{"compound": "rhombohedral Al₄InN₅", "space_group": "R3m, No. 160", "method": "GGA-PBE", "average electron effective mass [m₀]": 0.28}
{"compound": "rhombohedral Al₃GaO₈Zn₂", "space_group": "R3̄m, No. 166", "method": "GGA-PBE", "m_h* (harmonic average over directions) [m₀]": 0.793}